First-principles data

Ac2Mn2S5 in C2/m, monoclinic | HSE06 | theoretical energy band gap: 2.01 eV